First-principles data

optB86b-vdW predicts that a sheet of 2H-tantalum(IV) sulfide (2 layers thick) has a density of states within about 0.2 eV of the Fermi energy of 0.747 states/eV per atom.